When (001)-oriented polar orthorhombic ZrO₂ (space group Pca2_1) between short-circuited (110)-oriented tungsten electrodes (8 cation planes thick, bcc W strained to fit the film, abrupt single-domain model, polarization counted from cubic fluorite, with 1/2 O added and 1/2 H added for each outermost cation at its top interface, polarized away from the top interface) is calculated with r2SCAN+rVV10 (remark: not checked against measurements), the out-of-plane polarization in the film's middle as a share of the bulk's is 109 %.
When a short-circuited TiN(111)/Al₀.₆₇Sc₀.₃₃N(0001)/TiN(111) capacitor with a wurtzite film and Ti-terminated electrodes (8 cation monolayers, minority cation in zigzag chains, rock-salt TiN adapted to the film's in-plane lattice, sharp single-domain model, top contact with its interfacial metal plane replaced by W, polarization pointing from the top interface toward the bottom) is calculated with r2SCAN+rVV10 (remark: not checked against measurements; the electrode is strained by up to 5.6%; an electrode reconstructed), the out-of-plane polarization in the film's middle as a share of the bulk's is 105 %.